Calculated properties

Crystal	System	Method	Fermi contact hyperfine coupling a_iso of ¹⁷O [MHz]	A_dip(¹⁷O) (A∥ = A_iso + 2A_dip) [MHz]	¹⁷O NQCC [MHz]	Voronoi spin population of the atom [electrons]
monoclinic Ga₂O₃	substitutional Ti impurity at the Ga site adjacent to a substitutional Zn impurity at the Ga site, charge +1, spin 1/2, on the Ga site with 4 O at a mean 1.84 Å and the Ga site with 6 O at a mean 2.00 Å, about C1 symmetry, nucleus: O with 2 Ga at 1.91 to 2.04 Å and 1 Zn at 1.99 Å, with the most spin	DD-PBE0 on HSE06 geometries	-69.4	-115	-10.2	0.741